First-principles data

At the r2SCAN on HSE06 geometries level, Co on Si's site in 4H-SiC [P63mc] (4H polytype, charge -2, spin 3/2, on the hexagonal site of Si, about C3v symmetry, nucleus: C with 3 Si at 1.82 to 1.83 Å and 1 Co at 2.02 Å, 2.02 Å from the atom with the most spin, mean of 3 alike) (remark: in a test radical the isotropic part was over 25% off the all-electron value) shows an A_iso(¹³C) of 2.70 MHz and a ¹³C anisotropic hyperfine parameter b (A∥ = a + 2b) of 2.66 MHz.